{"formula": "gas-phase dissociative ionization e⁻ + Me-amd → CH3NCCH3⁺ + NMe + 2 e⁻", "case": "parent molecule: the neutral radical of the N,N'-dimethylacetamidinato ligand", "xc": "PBE0-D3(BJ)//ωB97X-D3(BJ)", "remark": "not checked against measurements", "thermochemical threshold E_th(0 K) [eV]": 9.10}
{"formula": "anatase TiO2(001) hydroxylated to 4.7 terminal OH groups/nm²", "case": "F atom (in F5Mo; bonded to Mo, and to Ti of the surface; F-Mo 1.99 Å, F-surface Ti 2.12 Å) of reacted MoF6 (split into F5MoO (with O from the slab, on Ti) and F (on Ti)), coverage 0.78 per nm²", "xc": "HSE06 ΔSCF on r2SCAN+rVV10 geometries", "remark": "its lab check passed, but had no case like this; the real surface's full reconstruction is left out; other products may be lower", "E_B(F 1s) (adsorbate-free surface E_vac = 0, calibrated to one experimental line) [eV]": 691.68}